DFT results

## ordered Sn0.25Ge0.75Se, 2D sheet
HSE06@PBE results
calculated bandgap: 1.48 eV